Computed values

r2SCAN+rVV10 run on HgSn(BO3)2 (No. 148) finished: volume per atom = 10.9 A^3/atom
r2SCAN+rVV10 run on Rb2CuTaTe2Se2 (No. 43) finished: G-modulus = 6 GPa, tensile modulus = 16 GPa